Simulation summary

compound  space group  system  theory  remark  result
WAl3  Pmm2, orthorhombic  Mn replacing W, 1 out of 8  AM05  doubtful: it includes the strain energy of another functional's geometry  substitution energy 0.00 eV
strontium carbonate (SrCO3)  P21/m, monoclinic  (010) surface plane, 10.1 Å slab  PBEsol  -  specific surface energy 0.70 J m-2
Ti3CuZn2  P4/mmm  (110) surface, 5.9 Å film  r²SCAN+D3(BJ)  -  specific surface energy 2.25 J m-2
Ga2B3N5  Cm  neutral N vacancy (site 5 of 5), 30-atom cell  optB86b-vdW  doubtful: the moment doesn't fit the electron count, so bands are partly filled on this k-mesh  calculated width of the largest electronic gap close to EF 1.563 eV; calculated electronic gap between occupied and empty levels 0.000 eV